DFT results

CuRbS (P63/mmc) by r2SCAN -> volume 23.3 Å³/atom
Na3BaBiO5 (C2/m) by r2SCAN+rVV10 -> shear modulus 26 GPa, Young's modulus 68 GPa
PbAuF8 (P1) by r2SCAN -> volume 13.9 Å³/atom
Re2NaON3 (Pm) by r2SCAN -> density 8.94 g/cm³, energy above competing phases -38 meV/atom, cohesive energy 5.41 eV/atom
Au2Sn3Sb (R-3) by r2SCAN -> net magnetic moment 0.00 μB/atom
V3NbLi2O8 (P4332) by r2SCAN+U -> formation energy -2.62 eV/atom
CuSb2 (Pa-3) by r2SCAN -> density 7.62 g/cm³, energy above competing phases 103 meV/atom, cohesive energy 2.89 eV/atom, states at Fermi level 0.42 per eV per atom
CsTl4F5 (P-1) by r2SCAN -> cohesive energy 3.38 eV/atom